Simulation summary

Formula	Space group	Case	Functional	Remark	E_f [eV]
orthorhombic WMo5Ir4Pt2	Pmm2, No. 25	neutral vacancy on the Mo sublattice (V_Mo) (site 3 of 5), 48-atom cell, from the pure elements	HSE06	doubtful: it includes the strain energy of another functional's geometry	4.00
monoclinic Mg3Sn2ZnO6	Pm, No. 6	neutral vacancy on the O sublattice (V_O) (next to 4 Mg), 24-atom cell, from the pure elements	rVV10	-	5.75
Ni3Se4O10Cl2	C2/m	neutral Ni vacancy (site 2 of 2), 38-atom cell, from the pure elements	r2SCAN	not the ground state	4.68
orthorhombic Ir5RhAl6	Cmmm, No. 65	neutral antisite Rh on the Ir sublattice (Rh_Ir) (site 2 of 3), 36-atom cell, from the pure elements	r²SCAN+SOC	doubtful: it includes the strain energy of another functional's geometry	-0.32
monoclinic In2Ga5As6Sb	Cm, No. 8	neutral interstitial H (H_i), 42-atom cell, from the pure elements	MACE-MPA-0+D3(BJ) (machine-learned potential)	-	1.11
monoclinic InAlP2	Cm, No. 8	neutral interstitial F (F_i), 36-atom cell, from the pure elements	vdW-DF3-opt2	doubtful: it includes the strain energy of another functional's geometry	-2.28
TiSnPtS6	Cm	neutral Pt interstitial, 27-atom cell, from the pure elements	LDA	doubtful: it includes the strain energy of another functional's geometry	0.45
tetragonal Hf3TiPd2	P4mm, No. 99	neutral vacancy on the Pd sublattice (V_Pd) (13-fold site), 24-atom cell, from the pure elements	HSE06	doubtful: it includes the strain energy of another functional's geometry	2.85
tetragonal CaIr2Si	I41/amd, No. 141	neutral vacancy on the Si sublattice (V_Si), 32-atom cell, from the pure elements	r2SCAN	-	4.35
LaBi2O4I	P4/mmm	neutral I vacancy, 32-atom cell, from the pure elements	rVV10	doubtful: it includes the strain energy of another functional's geometry	2.77
orthorhombic LaNiO3	Imma, No. 74	neutral interstitial Li (Li_i), 40-atom cell, from the pure elements	HSE06	doubtful: it includes the strain energy of another functional's geometry	-0.28
trigonal Ni2AuIn2	P3m1, No. 156	neutral vacancy on the Au sublattice (V_Au) (11-fold site), 30-atom cell, from the pure elements	HSE06	doubtful: it includes the strain energy of another functional's geometry	1.74
ZrTa3Nb4	P4/mmm	neutral Ta vacancy (site 2 of 3), 32-atom cell, from the pure elements	r²SCAN+D3(BJ)-ATM+SOC	doubtful	2.73
cubic Fr2LiInCl6	Fm-3m, No. 225	neutral Li self-interstitial (Li_i), 30-atom cell, from the pure elements	PBEsol	-	-0.51
cubic Ra2FeTaO6	Fm-3m, No. 225	neutral vacancy on the Ra sublattice (V_Ra), 40-atom cell, from the pure elements	r²SCAN+rVV10	not the ground state	9.25
hexagonal Zr2Ti3Al	P-62c, No. 190	neutral Ti self-interstitial (Ti_i), 36-atom cell, from the pure elements	PBEsol	-	1.92
tetragonal SrNbO3	I4/mcm, No. 140	neutral O self-interstitial (O_i), 30-atom cell, from the pure elements	r²SCAN+rVV10	-	-2.92
YNb2Pd9	P4/mmm	neutral Nb-on-Pd antisite (site 3 of 4), 24-atom cell, from the pure elements	AM05	doubtful: it includes the strain energy of another functional's geometry	-0.04
orthorhombic GeSi5	C222, No. 21	neutral interstitial H (H_i), 48-atom cell, Si-rich	PET-OMAD-S (machine-learned potential)	-	1.19
hexagonal HfV6P4	P-6m2, No. 187	neutral vacancy on the P sublattice (v_P) (9-fold site), 33-atom cell, from the pure elements	PET-OMat-S (machine-learned potential)	-	4.34
NbVMo8Si6	C2	neutral Si vacancy (next to 8 Mo and 2 Si), 32-atom cell, from the pure elements	HSE06	doubtful: it includes the strain energy of another functional's geometry	2.58
tetragonal Ti3Ru2Cu	P4/mmm, No. 123	neutral antisite Cu on the Ti sublattice (Cu_Ti) (next to 8 Ru), 24-atom cell, from the pure elements	PBEsol	-	1.97
trigonal Ba2Bi2Se5	P-3m1, No. 164	neutral vacancy on the Se sublattice (V_Se) (next to 3 Bi), 36-atom cell, from the pure elements	rVV10	-	1.97
rhombohedral SrCaY4S8	R3m, No. 160	neutral interstitial O (O_i), 28-atom cell, from the pure elements	LDA	doubtful: it includes the strain energy of another functional's geometry	-1.83